Computed values

| crystal | space group | case | theory | remark | substitution energy [eV] |
|---|---|---|---|---|---|
| SrGa4O7 | C2/c | Hg substituting for Ga (site 1 of 2), 1 in 8 | DFT-LDA | doubtful: it includes the strain energy of another functional's geometry | 5.30 |
| Ni₃S₄ (trinickel tetrasulfide) | I4₁/amd | Cr atom occupying a Ni lattice site (4-fold site), 1 in 12 | DFT (PBEsol) | - | 0.04 |
| ordered Mg₀.₇₅Hg₀.₂₅Te | P-43m | Se atom occupying a Te lattice site, 1 in 16 | DFT (r2SCAN) | - | -0.56 |
| CsC₂O₂ | C2/m | N atom occupying a C lattice site, 1 in 16 | DFT-LDA | doubtful: it includes the strain energy of another functional's geometry | 1.37 |
| chalcopyrite magnesium germanium arsenide | - | Ga atom occupying a Ge lattice site, 1 in 8 | r2SCAN+D3(BJ) | doubtful: it includes the strain energy of another functional's geometry | 0.20 |
| LaFI₂ | - | Bi atom occupying a La lattice site in a sheet, 1 in 9 | DFT (r2SCAN) | - | 6.14 |
| Hf₂Mo₃Ge₄ | P2₁/c | As atom occupying a Ge lattice site (next to 1 Ge, 3 Hf and 5 Mo), 1 in 16 | vdW-DF3-opt1 | doubtful: it includes the strain energy of another functional's geometry | 0.26 |
| RuIrCu₂Al₈ | C222 | Ga atom occupying an Al lattice site (next to 11 Al, 2 Cu, 1 Ir and 1 Ru), 1 in 24 | DFT (r2SCAN) | - | 0.34 |
| Cs₂SnCl₂At₂ | I4/mmm | Br atom occupying a Cl lattice site, 1 in 10 | DFT (r2SCAN) | - | 0.31 |
| Sc₂GeSb₂Te₇ | P-3m1 | Se atom occupying a Te lattice site (next to 3 Sc), 1 in 21 | rVV10 | - | -0.68 |
| In₆PAs₂Sb₃ | P3m1 | Ge atom occupying an As lattice site (site 2 of 2), 1 in 6 | vdW-DF-cx | doubtful: it includes the strain energy of another functional's geometry | 0.81 |
| NbVMo₃ | C2/c | W atom occupying a Mo lattice site (next to 7 Mo, 6 Nb and 1 V), 1 in 18 | SOGGA | doubtful: it includes the strain energy of another functional's geometry | 0.00 |
| V₃RuNi₃Si₅ | R3m | Ta atom occupying a vanadium lattice site (site 2 of 3), 1 in 9 | DFT (PBEsol) | - | -0.12 |
| Ni3In | P63/mmc | Mo substituting for Ni, 1 in 18 | DFT (r2SCAN) | doubtful: it includes the strain energy of another functional's geometry | 0.92 |
| Ba₂LaHfO₆ | C2/m | Sc atom occupying a Hf lattice site, 1 in 4 | r2SCAN+D3(BJ)-ATM+SOC | doubtful: it includes the strain energy of another functional's geometry | 3.30 |
| Ti2Pd9Al | P4/mmm | Si substituting for Al, 1 in 4 | PET-OMAD-S (machine-learned potential) | - | 0.78 |
| Y5ScN6 | C2/m | In substituting for Y (site 3 of 3), 1 in 15 | r2SCAN+rVV10+SOC | - | 4.13 |
| Nb₄CuSi | P4/mcc | Pt atom occupying a Cu lattice site, 1 in 4 | optB86b-vdW | doubtful: it includes the strain energy of another functional's geometry | -1.35 |
| VPd₃ | Pm-3m | Mg atom occupying a Pd lattice site, 1 in 24 | DFT (r2SCAN) | doubtful | -0.46 |
| MgTaRh2 | P4/mmm | W substituting for Ta, 1 in 8 | rMS-RPBEl | doubtful: it includes the strain energy of another functional's geometry | 0.57 |
| D019 WIr₃ | - | In atom occupying a W lattice site, 1 in 6 | PET-OMat-S (machine-learned potential) | - | 1.31 |
| Cs2AgNbSe4 | Fddd | W substituting for Nb, 1 in 4 | DFT (PBEsol) | - | 2.46 |
| Mg₂CdHgSe₄ | P3m1 | Li atom occupying a Cd lattice site, 1 in 4 | WC | doubtful: it includes the strain energy of another functional's geometry | -0.10 |
| TaNb3Al12 | P2/m | Ni substituting for Al (site 1 of 6), 1 in 24 | MACE-MPA-0 (machine-learned potential) | - | 0.88 |
| Cu2PdGeSe4 | I-42m | As substituting for Se, 1 in 16 | SevenNet-l3i5 (machine-learned potential) | - | 0.63 |
| Pd12CuIn3 | P4/mmm | Cd substituting for In (site 1 of 2), 1 in 6 | DFT (PBEsol) | - | 0.85 |
| Ba₂Mg₄In₃Ga | C222 | Sn atom occupying an In lattice site (5-fold site), 1 in 9 | DFT (PBEsol) | - | -0.75 |
| chalcopyrite zinc germanium arsenide | I-42d | Si atom occupying a Zn lattice site, 1 in 16 | DFT (r2SCAN) | doubtful | 2.13 |
| Ti2PtNiGe2 | P-4m2 | As substituting for Ge, 1 in 8 | PET-OMat-S (machine-learned potential) | - | -0.06 |
| RbLi₂BiCl₆ | R-3 | Si atom occupying a Bi lattice site, 1 in 4 | DFT (r2SCAN) | - | 1.56 |
| 2H-niobium disulfide | - | Ge atom occupying a S lattice site, 1 in 16 | SevenNet-l3i5 (machine-learned potential) | doubtful: it includes the strain energy of another functional's geometry | 1.57 |
| HgZn₂Se₃ | P3m1 | Fe atom occupying a Zn lattice site (site 4 of 4), 1 in 12 | DFT-LDA | doubtful: it includes the strain energy of another functional's geometry | 1.91 |